Computed values

Formula & System & Method & Remark & Maximum uphill energy along the full pathway through desorption, from any state to any later one [eV] \\
\hline
amorphous SiO$_2$ with 4.1 OH/nm² & reaction O-H* + SiMe2(NMe2)2 → O-SiMe2(NMe2)* + HNMe2 (first ligand exchange), 1.45 nm² simulation cell & ωB97M-V//r²SCAN+rVV10 & r2SCAN+rVV10 missed its lab check on barriers; a higher saddle may lie on the way; one patch of a glass that a learned potential made; other bonds change too; the path ends above the lowest product, and the step's own rise may be far lower; the saddle covers only a later part of the step & 0.97 \\